Calculated properties

Q: What does r²SCAN+rVV10 give for a short-circuited SrRuO$_{3}$/PbTiO$_{3}$/SrRuO$_{3}$ (001) capacitor with a tetragonal P4mm film and SrO-terminated electrodes (17 cation planes thick, ending in TiO2, cubic perovskite SrRuO3 strained to fit the film, abrupt single-domain model, with Sn in place of all the outermost cations at its top interface, polarized away from the top interface, at the interface that the polarization points away from) (remark: not checked against measurements)?
A: The interfacial Sn–Sr contact density (Sn in the film, Sr in the electrode) is 26.6 per nm², the minimum distance between Sn in the film and Sr in the electrode is 3.47 Å and the mean contact distance between the film's tin and the electrode's strontium atoms is 3.47 Å.